Calculated properties

tetragonal ZrOS (space group P4/nmm), temperature: 300, carriers: holes, doping: 19; AMSET in r2SCAN with spin-orbit coupling; Seebeck coefficient with 10¹⁹ holes per cm³ at 300 K by AMSET: 226 μV/K
InTa2S4 (space group P3m1), wavelength: 633, thickness: 10; r2SCAN+rVV10; least plasma energy over polarisations: 1.96 eV; reflectance at 633 nm: 45 %; plasmonic quality −ε1/ε2 at 633 nm: 0.05; lightness L*: 65; redness a*: 7; yellowness b*: 11
TiAu2Zn (space group P4/mmm), spin polarization neglected; r²SCAN; density: 12.78 g/cm³; cohesive energy: 3.50 eV/atom; states at Fermi level: 0.694 per eV per atom
CsClF2 (space group P4/mmm); r²SCAN; density: 3.36 g/cm³; energy above competing phases: 48 meV/atom; cohesive energy: 2.74 eV/atom
BiTaO4 (space group C2/c); an optimally tuned hybrid (PBE-based, with a spin-orbit correction); computed excess of the least direct gap over the band gap, by the optimally tuned hybrid: 0.21 eV
MgInGaSe4 (space group I-4); r2SCAN+rVV10; energy of formation: -0.92 eV per atom
Li2Ba2MoO6 (space group R-3m); r²SCAN; energy of formation: -2.58 eV per atom
half-Heusler ThRhSb; r²SCAN; bulk modulus: 120 GPa
CaSnSe2 (space group I4_1/amd); r2SCAN+rVV10; computed band gap: 0.74 eV
BaCaAs2O7 (space group P-1); r2SCAN+rVV10; volume: 14.8 Å³ per atom
RaPdPtO4 (space group Pnma), temperature: 300; r²SCAN; lattice thermal conductivity along c at 300 K by the Boltzmann equation in r2SCAN: 6.81 W/(m K)
M'-LuTaO4; r²SCAN; density: 9.77 g/cm³; energy above competing phases: -64 meV/atom; cohesive energy: 7.47 eV/atom [expt.: LuTaO4 (phase not stated): density = 9.75 g/cm³]
Cs2Si2Se5 (space group C2/c); r2SCAN+rVV10; computed band gap: 3.01 eV
PbLa2Mo4O16 (space group C2); r²SCAN; volume: 15.0 Å³ per atom
ZrVSb (space group P-3m1); r²SCAN; volume: 19.5 Å³ per atom
Li2MgIn (space group Fm-3m); r²SCAN; density: 3.41 g/cm³; energy above competing phases: 26 meV/atom; cohesive energy: 2.09 eV/atom; states at Fermi level: 0.29 per eV per atom